crystal	space group	method	field gradient Vzz (Y) [×10²¹ V/m²]	field gradient's asymmetry (Y)
PaY3Tl4Te8	#166	r²SCAN+rVV10	-0.59	0.10